Crystal & System & Method & Remark & Impurity segregation energy from substitutional solution in bulk molybdenum, energetically most favourable site (negative if bound) [eV] \\
\hline
niobium at the Σ11 (332)[1$\bar{1}$0] symmetric tilt boundary of body-centered cubic Mo & one solute atom per 0.93 nm² & RPBE & the same calculation in r2SCAN missed its lab check & -0.18 \\